Crystal  Space group  Case  Method  Remark  Result
Pt₂B  No. 194  -  PBEsol  -  ΔHf -0.2 eV/atom
Sr2CuB2O6  P21/c  neutral O vacancy (site 2 of 3), 44-atom cell  HSE06  doubtful  theoretical max. energy gap near EF 1.596 eV
InHf₃N  No. 63  V(Hf)⁰ (14-fold site), 30-atom supercell, referenced to the pure elements  optB88-vdW  doubtful: it includes the strain energy of another functional's geometry  defect formation energy 2.5 eV
Cs₂Se₂O₅  No. 1  V(Cs)⁰ (7-fold site), 27-atom host supercell  PBEsol  -  mean outward displacement of first-shell atoms from the defect site 0.381 Å; largest atomic shift in the host crystal 1.067 Å
ScGa11Ge6O30  P1  -  OFR2  doubtful: it includes the strain energy of another functional's geometry  mixing enthalpy with respect to C2/c Sc₂GeO₅ and C2/c Ga₂GeO₅ 7.573 meV per atom
HfSeTe  No. 216  (110) surface plane, 11.0 Å thin film  MACE-MPA-0 (machine-learned potential)  -  γ_surf 0.3 J/m²
Rh₅Mg₄Ge  No. 123  -  r2SCAN  -  cell volume per atom 15 Å3/atom
Na3Bi  P-3c1  Si substituting for Bi, 1 in 6  r2SCAN+D3(BJ)-ATM  -  substitution energy E_sub 2.7 eV
Sr2Mg2GaSn  Pmc21  -  LDA  doubtful: it includes the strain energy of another functional's geometry  ΔHf -0.5 eV/atom
ZrMnGe2  P4/nmm  Mo substituting for Mn, 1 in 8  r2SCAN  doubtful: the reference from which the result counts may be unsound  volume change per atom 3.014 %
TiZr₂N  No. 71  (010) surface plane, 8.1 Å thin film  PBEsol+DMFT  -  largest long-lived d-shell local moment in the paramagnetic state 0.170 Bohr magnetons; maximum instantaneous local moment of a d shell 1.608 Bohr magnetons; mass enhancement factor 1.085
Sb4Te3  R-3m  Pd substituting for Sb (6-fold site), 1 in 16  PBEsol  -  substitution energy E_sub -0.1 eV
ordered Ba₀.₅Sr₀.₅LaVO₄  No. 38  -  HSE06  doubtful: it includes the strain energy of another functional's geometry  mixing enthalpy with respect to Cmcm SrLaVO₄ and Cmcm BaLaVO₄ 3.365 meV per atom
PdZrSi  No. 189  (101̄0) surface plane, 17.1 Å thin film  HSE06  -  theoretical energy gap 0.0 eV
platinum disulfide  No. 186  -  r2SCAN+D3(BJ)  -  energy at which optical absorption first reaches 10 per micrometre 1.674 eV; R(589 nm) 46.91 %; index of refraction at 589 nm 4.723; imaginary part of the refractive index at 589 nm 1.684; index of refraction at 193 nm 2.158; imaginary part of the refractive index at 193 nm 1.071
Ni₂Re₅MnY₄Si₈  No. 121  -  SevenNet-l3i5 (machine-learned potential)  -  cell volume per atom 17 Å3/atom
Hf6GaP2  P-62m  (10-10) surface, 12.3 Å film  optB88-vdW  -  E_vac − EF 3.9 eV
Ti₅Se₄  No. 87  N(Se), substituted fraction x = 1/12  HISS  -  density of states N(E) averaged over approximately EF ± 0.4 eV 0.436 states/eV per atom
CuPt₂  No. 156  V(Cu)⁰ (next to 5 Cu and 7 Pt), platinum-rich, 36 atoms/cell  r2SCAN+SOC  doubtful: it includes the strain energy of another functional's geometry  defect formation energy 0.8 eV
Ag2Cr2O7  P-1  Mo substituting for Cr (site 1 of 2), 1 in 8  r2SCAN  doubtful: the cells may differ in a second way, such as a distortion that only some of them made, so their differences needn't come from the stated change  theoretical max. energy gap near EF 1.413 eV; theoretical energy separation between the highest filled and lowest empty states 1.413 eV
InHg₁₀Ba₃  No. 12  V(Ba)⁰ (18-fold site), 28-atom supercell, referenced to the pure elements  r2SCAN  -  defect formation energy 2.5 eV
Ti₄PbZnN₂  No. 187  O(N), doped with 12.5% oxygen  HSE06  -  density of states N(E) averaged over approximately EF ± 0.4 eV 0.440 states/eV per atom
Ga₁₁MgB₃N₃P₁₂  No. 8  -  LDA  -  theoretical max. energy gap near EF 0.682 eV; theoretical energy separation between the highest filled and lowest empty states 0.000 eV
Al₂FeSc  No. 123  (110) surface plane, 6.2 Å thin film  rMS-RPBEl  -  density of states N(E) averaged over approximately EF ± 0.2 eV 0.720 states/eV per atom; largest single-site spin moment (m_max) 2.308 Bohr magnetons